Compound, Symmetry, System, Method, Heat of solution of molybdenum on the hafnium sublattice [eV], Hf-site substitutional solution enthalpy of Mo at solute saturation [eV], Relaxation volume of Mo on the Hf site [Å^3], Mo_Hf–vacancy binding energy [eV]
Hf3Si2, P4/mbm, dilute Mo impurity, r²SCAN, -0.46, 0.17, -7.8, 0.14